When a surface Ta atom (bonded to 5 N, and to N of the adsorbate; 0.5 Å below the adsorbate-free surface's top heavy atom; one of 3 alike) beside intact adsorbed benzotriazole on clean cubic TaN(100) in a distorted geometry (areal coverage of 0.65 per square nanometer) is calculated with r2SCAN+rVV10 (remark: the thin slab distorts; the surface is metastable, as it has a lower form), the shortest bond length Ta-N is 2.19 Å, the longest bond length Ta-N is 2.36 Å and the bond length Ta-N (to the adsorbate) is 2.18 Å.

When a Ta atom (in a molecule with no bond to the surface; bonded to 5 N) of intact adsorbed Ta(NMe2)5 on clean (110)-oriented NiAl surface (areal coverage of 1.08 per square nanometer) is calculated with r2SCAN+rVV10, the shortest bond length Ta-N is 1.97 Å, the longest bond length Ta-N is 2.05 Å and the height above the adsorbate-free surface's top heavy atom is 4.9 Å.